* the reaction H2O2* → OOH* + H* on Ir(111) precovered with 2.9 CH2CHCH2 per nm², 1.03 nm² cell: rev-vdW-DF2 (remark: this method missed its lab check on clean surfaces' barriers) activation barrier relative to the adsorbed reactant 0.43 eV
* Rh(hfac)(CO)2(ads) → Rh(CF3C(O)CC(CF3)O)(CO)2(ads) + H(ads) on Rh(111) bearing 5.7 CO per square nanometre, 1.57 nm² cell, hfac: hexafluoroacetylacetonate: RPBE//rev-vdW-DF2 (remark: the barrier may be too high, as the path starts above the reactants' lowest state; the reactant is unbound in this method, so this means little) activation barrier relative to the adsorbed reactant 1.07 eV